* zinc diselenide (ZnSe₂) (#225): mBEEF volume per atom 21 Å³ per atom
* intermetallic Nb₂Pd (#140): r²SCAN volume per atom 17 Å³ per atom
* BaSrCdPBi (Cmc21): r²SCAN volume per atom 33 Å³ per atom
* Sc₅As₃Se₃ (#25): GGA-PBEsol volume per atom 29 Å³ per atom
* Y4Zr3O12 (R-3): SevenNet-0+D3(BJ) (machine-learned potential) volume per atom 13 Å³ per atom
* Mg3S2Se (Immm): r²SCAN volume per atom 19 Å³ per atom
* ZrRuGe (Pnma): r²SCAN volume per atom 17 Å³ per atom
* SrMnF₆ (strontium manganese fluoride) (#166): HSE06 volume per atom 13 Å³ per atom
* intermetallic CoPdNi₄ (#99): r²SCAN+rVV10 volume per atom 11 Å³ per atom
* In₂Ga₂B₄AsP₇ (#1): GGA-PBEsol volume per atom 17 Å³ per atom
* Ba₃SiGe₂O₉ (#166): LDA volume per atom 12 Å³ per atom
* Sb₄SiSe₇S (#160): PBEsol+D3 volume per atom 27 Å³ per atom